Simulation summary

We ran r2SCAN on MgTa2C (space group P63/mmc) and found that its intrinsic resistivity at 300 K is 32.7 μΩ·cm.
We ran PET-OMAD-S (machine-learned potential) on tetragonal silver aluminum selenide AgAlSe2 (space group P-4m2) (+1.5% biaxial strain parallel to (001), zero out-of-plane strain) and found that its E_strain is 4.007 meV per atom and its average in-plane stress (tensile positive) is 1.742 GPa.
When rhombohedral BaSb2Te4 (space group R-3m) is calculated with rVV10, the polycrystalline shear modulus in the Voigt-Reuss-Hill approximation is 18.77 GPa, the Hill-averaged Young's modulus is 47.56 GPa, the C11 is 60.37 GPa, the C12 is 16.83 GPa and the C13 is 25.91 GPa.
We ran r2SCAN on tetragonal Sr-Pt-Zn-Al compound SrPt2ZnAl (space group I-4m2) and found that its intrinsic resistivity at 300 K is 11.3 μΩ·cm.
We ran r2SCAN on MgZn4O5 (space group I-4m2) and found that its a is 3.228 Å, its lattice parameter c is 22.65 Å, its theoretical density is 5.149 g/cc and its ⟨dNN⟩ is 1.970 Å.
We ran DD-RSH-CAM on tetragonal ordered Mg0.5Hg0.5SnP2 (space group I-4) (-1.6% axial strain in the [001] direction) and found that its calculated bandgap is 1.25 eV.
When orthorhombic AsB4NP2 (space group Pmm2) is calculated with AFQMC, the cohesive energy Ec is 5.072 eV/atom.
We ran PET-OMat-S (machine-learned potential) on Cr2SnGe3 (space group Amm2) and found that its speed of sound (shear waves, polycrystal) is 3.076 km/s and its ΘD (elastic) is 410.4 K.
When orthorhombic Ba2GaIn2Si5 (space group Amm2) is calculated with r2SCAN, the density of states within about 0.4 eV of the Fermi energy is 0.295 states/eV per atom.
When M'-LuO4Ta is calculated with HSE06+BSE (remark: doubtful), the binding energy E_bind of the lowest momentum-direct exciton is 1.091 eV, the excitation energy of the lowest-lying bright excitonic state is 5.292 eV and the n_BSE(589 nm) is 2.199.
When wurtzite-kesterite Ag2S4SiZn (under uniaxial strain of -3% in the [001] direction, other dimensions fixed) is calculated with MACE-MPA-0 (machine-learned potential) (remark: without LO-TO splitting), the maximum zone-center phonon frequency (no LO-TO splitting) is 502 cm^-1.
When WCuAl4 (space group P4/mmm) is calculated with r2SCAN+SOC, the calculated bandgap is 0.00 eV.
When cubic potassium silver antimonide KAg2Sb (space group Fm-3m) is calculated with PET-OMat-S (machine-learned potential), the volume is 24.5 Å3/atom.
We ran optB88-vdW on Sn2Si2Ge (space group R3m) (-2.4% uniaxial strain along [0001]) and found that its volume is 26.9 Å3/atom.
When cubic tungsten nitride WN2 (space group Fd-3m) (+3.6% equibiaxial strain in (001)) is calculated with PBEsol, the lowest optical phonon frequency at Γ (imaginary shown as negative) is 116.7 cm^-1, the Tr(κL)/3 at room temperature is 8.730 W/(m·K), the phonon thermal conductivity perpendicular to the c-axis at room temperature is 9.370 W/(m·K), the κL,c(300 K) is 7.451 W/(m·K) and the average lattice thermal conductivity of the isotopically pure crystal at room temperature is 8.755 W/(m·K).
When tetragonal F2FeO2Sr2 (space group I4/mmm) is calculated with PBEsol+DMFT, the maximum PM-phase persistent d-shell moment is 3.796 μB and the maximum equal-time d-shell moment is 3.827 μB.